First-principles data

Within HSE06, the C_O-Lu_Hf associate in monoclinic HfO2 (energetically preferred configuration in each charge state) (remark: not checked against measurements) is found to have a relaxation volume of the defect with charge +2, electron chemical potential at the VBM of 2.9 Å³ and a relaxation volume for q = +2, EF at the CBM of 3.0 Å³.
Within HSE06, the F_O-F_O associate in alpha-BeO (energetically preferred configuration in each charge state) (remark: the pair may not be bound; not checked against measurements) is found to have a relaxation volume of the defect with charge +2, electron chemical potential at the VBM of 5.4 Å³, a relaxation volume for q = +2, EF at the CBM of 21.4 Å³, a biaxial strain coefficient of the formation energy ((001) plane, tensile strain positive) in charge state +2, Fermi energy at the valence-band maximum of -13 meV/%, a lowest slope of formation energy vs. tensile strain among defect orientations, uniaxial stress along [100], charge +2, Fermi level at the valence band maximum of -6 meV/% and a max ∂E_form/∂ε for [100] uniaxial stress, tension positive, maximum taken over orientations, charge state q = +2, εF = VBM of -2 meV/%.
Ca on Al's site next to Si on Al's site in alpha-Al2O3 in R-3c (in its lowest form at each charge) was studied in HSE06 (remark: not checked against measurements), where its relaxation volume of the defect with charge -2, electron chemical potential at the VBM equals 22.1 Å³, its relaxation volume for q = -2, EF at the CBM equals 5.7 Å³, its biaxial strain coefficient of the formation energy ((001) plane, tensile strain positive) in charge state -2, Fermi energy at the valence-band maximum equals -850 meV/%, its lowest slope of formation energy vs. tensile strain among defect orientations, uniaxial stress along [100], charge -2, Fermi level at the valence band maximum equals -324 meV/% and its max ∂E_form/∂ε for [100] uniaxial stress, tension positive, maximum taken over orientations, charge state q = -2, εF = VBM equals -281 meV/%.
The Sn_Ga-Zn_Ga associate in wurtzite GaN in P6_3mc (energetically preferred configuration in each charge state) was studied in r2SCAN (remark: not checked against measurements), where its defect relaxation volume for q = 0 equals 8.1 Å³, its rate of change of formation energy with (001) in-plane biaxial tensile strain at charge 0 equals -156 meV/%, its strain sensitivity of the defect formation energy under [100] uniaxial tensile stress, signed minimum over orientations (q = 0) equals -53 meV/% and its maximum ∂E_form/∂ε over orientations, uniaxial tension along [100] with lateral relaxation, charge state 0 equals -52 meV/%.
The Te_Ge defect in diamond-cubic Ge (energetically preferred configuration in each charge state) was studied in r2SCAN, where its relaxation volume of the defect with charge +2, electron chemical potential at the VBM equals 19.2 Å³, its relaxation volume for q = +2, EF at the CBM equals 34.1 Å³, its biaxial strain coefficient of the formation energy ((001) plane, tensile strain positive) in charge state +2, Fermi energy at the valence-band maximum equals -112 meV/% and its strain sensitivity of the charged-state formation energy at the VBM, q = +2, uniaxial tensile stress along [110], signed per unit tensile strain equals -55 meV/%.
Within DD-r2SCAN, the Si_As-V_B associate in cubic BAs in F-43m (energetically preferred configuration in each charge state) (remark: not checked against measurements) is found to have a defect relaxation volume for q = 0 of -1.7 Å³, a rate of change of formation energy with (001) in-plane biaxial tensile strain at charge 0 of 24 meV/%, a strain sensitivity of the defect formation energy under [110] uniaxial tensile stress, signed minimum over orientations (q = 0) of -6 meV/% and a maximum ∂E_form/∂ε over orientations, uniaxial tension along [110] with lateral relaxation, charge state 0 of 30 meV/%.
The Ga_Si-P_Si associate in low quartz (SiO2) (energetically preferred configuration in each charge state) was studied in r2SCAN (remark: not checked against measurements), where its defect relaxation volume for q = 0 equals 1.3 Å³, its rate of change of formation energy with (001) in-plane biaxial tensile strain at charge 0 equals -8 meV/%, its strain sensitivity of the defect formation energy under [100] uniaxial tensile stress, signed minimum over orientations (q = 0) equals -27 meV/% and its maximum ∂E_form/∂ε over orientations, uniaxial tension along [100] with lateral relaxation, charge state 0 equals 25 meV/%.
Within DD-r2SCAN, the As_Si-B_C associate in 4H-SiC (energetically preferred configuration in each charge state) (remark: not checked against measurements) is found to have a defect relaxation volume for q = 0 of 6.7 Å³, a rate of change of formation energy with (001) in-plane biaxial tensile strain at charge 0 of -177 meV/%, a strain sensitivity of the defect formation energy under [100] uniaxial tensile stress, signed minimum over orientations (q = 0) of -74 meV/% and a maximum ∂E_form/∂ε over orientations, uniaxial tension along [100] with lateral relaxation, charge state 0 of -69 meV/%.
Within HSE06, the Be_B-O_N associate in BN in F-43m (energetically preferred configuration in each charge state) (remark: not checked against measurements) is found to have a defect relaxation volume for q = 0 of 2.3 Å³, a rate of change of formation energy with (001) in-plane biaxial tensile strain at charge 0 of -89 meV/%, a strain sensitivity of the defect formation energy under [110] uniaxial tensile stress, signed minimum over orientations (q = 0) of -50 meV/% and a maximum ∂E_form/∂ε over orientations, uniaxial tension along [110] with lateral relaxation, charge state 0 of -40 meV/%.
The Ca_Y-V_O associate in cubic Y2O3 in Ia-3 (energetically preferred configuration in each charge state) was studied in r2SCAN (remark: not checked against measurements), where its relaxation volume of the defect with charge -1, electron chemical potential at the VBM equals 4.2 Å³, its relaxation volume for q = -1, EF at the CBM equals -0.1 Å³, its minimum dE_f/dε over defect orientations for biaxial tensile strain in the (001) plane, q = -1, EF at the VBM equals -47 meV/%, its upper bound over defect orientations of the formation energy change per unit tensile biaxial strain in the (001) plane, charge -1, Fermi level at VBM equals -32 meV/%, its lowest slope of formation energy vs. tensile strain among defect orientations, uniaxial stress along [110], charge -1, Fermi level at the valence band maximum equals -30 meV/% and its max ∂E_form/∂ε for [110] uniaxial stress, tension positive, maximum taken over orientations, charge state q = -1, εF = VBM equals -2 meV/%.
The C_O-W_In associate in cubic In2O3 (energetically preferred configuration in each charge state) was studied in DD-r2SCAN (remark: not checked against measurements), where its relaxation volume of the defect with charge +3, electron chemical potential at the VBM equals 4.0 Å³, its relaxation volume for q = +3, EF at the CBM equals 21.1 Å³, its minimum dE_f/dε over defect orientations for biaxial tensile strain in the (001) plane, q = +3, EF at the VBM equals -99 meV/%, its upper bound over defect orientations of the formation energy change per unit tensile biaxial strain in the (001) plane, charge +3, Fermi level at VBM equals 4 meV/%, its lowest slope of formation energy vs. tensile strain among defect orientations, uniaxial stress along [110], charge +3, Fermi level at the valence band maximum equals -55 meV/% and its max ∂E_form/∂ε for [110] uniaxial stress, tension positive, maximum taken over orientations, charge state q = +3, εF = VBM equals 28 meV/%.
Within HSE06, the B_Si-V_O associate in sinoite (Si2N2O) (energetically preferred configuration in each charge state) (remark: not checked against measurements) is found to have a relaxation volume of the defect with charge -1, electron chemical potential at the VBM of -3.5 Å³, a relaxation volume for q = -1, EF at the CBM of -12.8 Å³, a biaxial strain coefficient of the formation energy ((001) plane, tensile strain positive) in charge state -1, Fermi energy at the valence-band maximum of 2 meV/% and a strain sensitivity of the charged-state formation energy at the VBM, q = -1, uniaxial tensile stress along [100], signed per unit tensile strain of -47 meV/%.
Within HSE06, the Ru_i defect in rhombohedral perovskite LaAlO3 (lowest-energy structure on the migration pathway) (remark: rough, as the host's stress is far from linear; a rival form or path lies close; depends on the cell's size; not checked against measurements) is found to have a relaxation volume of the defect with charge +1, electron chemical potential at the VBM of 20.5 Å³ and a relaxation volume for q = +1, EF at the CBM of 19.1 Å³.
The Nb_Zr-O_i associate in monoclinic ZrO2 in P2_1/c (energetically preferred configuration in each charge state) was studied in HSE06 (remark: not checked against measurements), where its relaxation volume of the defect with charge -2, electron chemical potential at the VBM equals -1.0 Å³ and its relaxation volume for q = -2, EF at the CBM equals 0.2 Å³.
Within DD-r2SCAN, the Ca_Al-Zn_Al associate in w-AlN (energetically preferred configuration in each charge state) (remark: not checked against measurements) is found to have a defect relaxation volume for q = 0 of 15.6 Å³, a rate of change of formation energy with (001) in-plane biaxial tensile strain at charge 0 of -383 meV/%, a strain sensitivity of the defect formation energy under [100] uniaxial tensile stress, signed minimum over orientations (q = 0) of -137 meV/% and a maximum ∂E_form/∂ε over orientations, uniaxial tension along [100] with lateral relaxation, charge state 0 of -136 meV/%.
S hopping between interstitial positions in IrO2 in P4_2/mnm (S substituting for O and displacing it when at rest, top saddle along the 3D diffusion path, S bonded to 1 O, host O shifted off ideal lattice positions) was studied in r2SCAN (remark: rough, from a coarse k-mesh), where its trace of the relaxation volume tensor equals 19.5 Å³.
Within DD-r2SCAN, the Be_In-V_P associate in zinc-blende InP (energetically preferred configuration in each charge state) is found to have a relaxation volume of the defect with charge +2, electron chemical potential at the VBM of 3.7 Å³, a relaxation volume for q = +2, EF at the CBM of 31.8 Å³, a biaxial strain coefficient of the formation energy ((001) plane, tensile strain positive) in charge state +2, Fermi energy at the valence-band maximum of -15 meV/%, a lowest slope of formation energy vs. tensile strain among defect orientations, uniaxial stress along [110], charge +2, Fermi level at the valence band maximum of -21 meV/% and a max ∂E_form/∂ε for [110] uniaxial stress, tension positive, maximum taken over orientations, charge state q = +2, εF = VBM of 6 meV/%.
Within r2SCAN, Cl on O's site next to Zn on Cu's site in Cu2O in Pn-3m (in its lowest form at each charge) (remark: not checked against measurements) is found to have a relaxation volume of the defect with charge +1, electron chemical potential at the VBM of 15.0 Å³ and a relaxation volume for q = +1, EF at the CBM of 17.9 Å³.